Simulation summary

HSE06 gives AsPSe3 (space group P2_1/c) a calculated smallest direct band-gap energy Eg,dir of 2.43 eV. HSE06 gives CuN2P (space group I-42d) a calculated smallest direct band-gap energy Eg,dir of 3.64 eV. r2SCAN gives NOP (space group I2_12_12_1) a calculated smallest direct band-gap energy Eg,dir of 6.28 eV. HSE06 predicts that BiCl6Y (space group Fdd2) has a calculated smallest direct band-gap energy Eg,dir of 5.16 eV. HSE06 gives Cl3La2N (space group Ibam) a calculated smallest direct band-gap energy Eg,dir of 4.47 eV. HSE06 gives Ba2OTe (space group R-3m) a calculated smallest direct band-gap energy Eg,dir of 2.31 eV. In the lab, Ba2OTe (P4/nmm) shows an optical gap of 3.0 eV (approximate value). HSE06 gives Ca2H5Ir (space group I4mm) a calculated smallest direct band-gap energy Eg,dir of 1.59 eV. HSE06 predicts that Be2Ga2S5 (space group P-4) has a calculated smallest direct band-gap energy Eg,dir of 3.86 eV.